dihafnium silicide (I4/mcm), Hf-site Nb, 1 in 16; r2SCAN+D3(BJ)+SOC (remark: doubtful: it includes the strain energy of another functional's geometry); ΔE_sub 0.2 eV
ordered In₀.₂₅Ga₀.₇₅Sb (Pm), Ga-site Sn (site 2 of 3), 1 in 12; r2SCAN+SOC (remark: doubtful: it includes the strain energy of another functional's geometry); ΔE_sub 0.9 eV
aluminum tetraoxycarbide (Cmc2₁), C-site Cl, 1 in 4; PET-OMat-S (machine-learned potential); ΔE_sub 2.7 eV
layered lithium niobite, Nb-site Ru, 1 in 8; r2SCAN; ΔE_sub 5.4 eV
Mg₄HfSnO₈ (F-43m), Sn-site Sb, 1 in 4; PBEsol; ΔE_sub 1.6 eV
PdAl4Si (R-3m), Ga substituting for Al (4-fold site), 1 in 16; N12 (remark: doubtful); ΔE_sub 0.0 eV
YRu₂Ga₂B (P4/mmm), Ru-site Pt, 1 in 8; r2SCAN; ΔE_sub -0.1 eV
LaTa₄O₁₂ (Im-3m), Ta-site Sb, 1 in 8; HSE06; ΔE_sub 5.8 eV
YAuBi₂ (P4/mmm), Bi-site Pb, 1 in 16; optB88-vdW (remark: doubtful: it includes the strain energy of another functional's geometry); ΔE_sub 0.0 eV
wurtz-stannite MgCu₂SiS₄, Cu-site Ti, 1 in 8; PET-OMat-S (machine-learned potential); ΔE_sub 0.7 eV
CuAu-type NbIr, Nb-site Ti, 1 in 16; optB88-vdW (remark: doubtful: it includes the strain energy of another functional's geometry); ΔE_sub -0.5 eV
Sr3Mg4La (P4/mmm), Na substituting for Sr (8-fold site), 1 in 12; r2SCAN; ΔE_sub 0.6 eV